Simulation summary

transition-state theory on HSE06-D3(BJ)//r2SCAN+rVV10 gives the etch step (*O)2SiF2 + COF2(g) → (*O)SiF3 + *OCOF (COF2 breaking the Si-O back bond) on a-SiO2 with a surface fluorine concentration of 4.1 at./nm² (site: Si, initial bonds: F 1.56 Å, F 1.58 Å, O 1.60 Å, O 1.61 Å, bond broken: 1.61 Å, cell area: 1.45 nm²) (remark: r2SCAN+rVV10 missed its lab check on barriers; one patch of a glass that a learned potential made; one site of one small amorphous model; the surface is metastable, as it has a lower form) a log10 reaction rate (s⁻¹ per free site, from gas, 1 Torr, 25 °C) of -28.3, a log10 reaction rate (s⁻¹ per free site, from gas, 1 Torr, 250 °C) of -15.9, a log10 reaction rate (s⁻¹ per free site, from gas, 1 Torr, 600 °C) of -9.0, a log10 k (k in s⁻¹, reaction from the adsorbed state, 25 °C) of -22.3, a log10 k (k in s⁻¹, reaction from the adsorbed state, 250 °C) of -8.1 and a log10 k (k in s⁻¹, reaction from the adsorbed state, 600 °C) of -0.6.
transition-state theory on r2SCAN+rVV10 predicts that the reaction SiCl4(g) → SiCl3* + Cl* (dissociative adsorption) at the two atoms of one dimer (bare Si and bare Si) on otherwise H-covered Si(001)-2×1 (2.36 nm² cell) (remark: this method missed its lab check on barriers) has a base-10 logarithm of the per-site rate (s⁻¹, per free site) of barrier crossing from the gas at 1 Torr and 400 °C of 1.2, a base-10 logarithm of the per-site rate (s⁻¹, per free site) of barrier crossing from the gas at 1 Torr and 600 °C of 1.4, a base-10 logarithm of the per-site rate (s⁻¹, per free site) of barrier crossing from the gas at 1 Torr and 800 °C of 1.5, a base-10 logarithm of the per-site rate (s⁻¹, per free site) of barrier crossing from the gas at 1 Torr and 1000 °C of 1.6, a log10 of the surface reaction rate constant in s⁻¹, starting from the adsorbed state, at 400 °C of 9.5 and a log10 of the surface reaction rate constant in s⁻¹, starting from the adsorbed state, at 600 °C of 10.1.